compound  system  theory  remark  ΔBE(Hf 4f7/2) vs. the substrate peak [eV]
a-HfO2 (6.7 OH/nm²)  surface Hf atom (bonded to 7 O, and to Cl of the adsorbate; 3.6 Å below the adsorbate-free surface's top heavy atom) beside intact adsorbed WCl6, areal coverage of 0.84 per square nanometer  PBEsol ΔSCF on r2SCAN+rVV10 geometries  its lab check passed, but had no case like this; one small patch, and a learned potential made the glass; at best metastable, as a reacted form is lower; a bond of the surface opens; less sure for a transition metal in a compound  0.37